Computed values

TiN(100) (bare) vs. a-Si<sub>3</sub>N<sub>4</sub> (NH<sub>2</sub>: 4.3 nm⁻², NH: 4.3 nm⁻²), initial uptake of (2,4-dimethylpentadienyl)(ethylcyclopentadienyl)ruthenium after the inhibitor ethanol (100 Pa; a layer with a one-molecule gap in each cell wherever it stays), precursor partial pressure 10 Pa; transition-state theory on optB88-vdW//r2SCAN+rVV10 (no better than guessing on published processes) (remark: r2SCAN+rVV10 missed its lab check on sticking probabilities; first steps on ideal surfaces, not a film's selectivity; one patch of a glass that a learned potential made; the slab has a lower form; this approach missed its lab check on selectivity; uptake on Si3N4 is rough; uptake on TiN(100) is rough); log10 of the uptake rate on TiN(100) over that on Si<sub>3</sub>N<sub>4</sub> at 250 °C: -26.6; log10 of the uptake rate on TiN(100) over that on Si<sub>3</sub>N<sub>4</sub> at 350 °C: -23.3